With OFR2, we obtain for rhombohedral Hf3ZrN3 [R3m] (remark: doubtful: it includes the strain energy of another functional's geometry) a heat of formation of -1.71 eV per atom.
With HSE, we obtain for orthorhombic ReRh2 [Cmcm] a heat of formation of -0.26 eV per atom.
Calculations on HfWNbC3 [I4mm] with r2SCAN+D3(BJ)+SOC yield a heat of formation of -0.54 eV per atom.
With LDA, we obtain for TlZnInI2Br4 [C2] a heat of formation of -0.99 eV per atom.
With r²SCAN, we obtain for tetragonal MoCu2 [I4/mmm] a heat of formation of 0.19 eV per atom.
Calculations on RbWF6 [R-3] with HSE (remark: doubtful: the cells may be in different spin or electronic states, so their differences needn't come from the stated change) yield a heat of formation of -2.73 eV per atom. In the lab, RbWF6 (phase not stated) shows a formation enthalpy of -2236 kJ/mol (single crystal).
With AM05, we obtain for hexagonal SrCu3Ag2 [P6/mmm] a heat of formation of -0.03 eV per atom.
Calculations on trigonal Ni2In2Sb [P-3m1] with r²SCAN yield a heat of formation of -0.09 eV per atom.
With GGA-PBEsol, we obtain for tetragonal ScZr2Al [P4/mmm] a heat of formation of -0.29 eV per atom.
Calculations on HfTa2W3 [Cmm2] with PET-OMAD-S (machine-learned potential) yield a heat of formation of 0.06 eV per atom.
Calculations on trigonal InB2N2P [P3m1] with HSE06+D3(BJ) (remark: doubtful: it relaxed to a cell whose proportions differ from the given one's by over 8%) yield a heat of formation of 0.15 eV per atom.
Calculations on tetragonal ordered HgS0.2Se0.8 [I4/mmm] with GGA-PBEsol yield a heat of formation of -0.11 eV per atom.
With r²SCAN, we obtain for triclinic Ag2Zn2In2TeSe5 [P1] a heat of formation of -0.58 eV per atom.
With r²SCAN, we obtain for SrPdCd [P-6m2] a heat of formation of -0.53 eV per atom.
With GGA-PBEsol, we obtain for orthorhombic BaPb2O3 [Immm] a heat of formation of -1.57 eV per atom.
Calculations on monoclinic ZrTiV2N2 [Pm] with PET-OMat-S (machine-learned potential) yield a heat of formation of -1.07 eV per atom.